Calculated properties

r2SCAN+rVV10 gives trigonal MoSeS (molybdenum sulfide selenide) in P3̄m1 (for T = 300 K) a median mean free path of heat carriers of 130 nm, a median vg of heat-carrying phonons of 3.2 km/s and a median relaxation time of heat-carrying phonons of 33 ps.